Within hybrid DFT (HSE06), cubic SiF$_4$ (silicon tetrafluoride) in I$\bar{4}$3m is found to have a theoretical band gap of 10.3 eV.